Simulation summary

r²SCAN+rVV10 with HSE06 band edges predicts that BN on MoSeTe has an electron barrier from MoSeTe into BN of 2.27 eV. r²SCAN+rVV10 predicts that K₂HgO₂(110) on top of Ta₂O₅(100) has a work of separation (WoS) of 1.40 J m-2, a shortest interatomic distance across the interface of 2.17 Å and an interface dipole (ID) of -3.03 eV.